Calculated properties

| crystal | space group | case | theory | remark | substitution energy [eV] |
|---|---|---|---|---|---|
| Ag4Zn2Al | Cmmm | In replacing Al (In_Al), 1/4 substitution | DFT-LDA | doubtful: it includes the strain energy of another functional's geometry | 0.41 |
| VSiTe | P4/nmm | Se replacing Te (Se_Te), 1/8 substitution | optB88-vdW | doubtful: it includes the strain energy of another functional's geometry | -0.58 |
| SrCaAg2 | P4/mmm | K substituting for Sr, 1 in 8 | SevenNet-l3i5 (machine-learned potential) | - | 0.85 |
| Cd2Zn4SSe5 | Cm | Hg replacing Zn (Hg_Zn) (site 4 of 4), 1/12 substitution | GAM | doubtful: it includes the strain energy of another functional's geometry | 1.13 |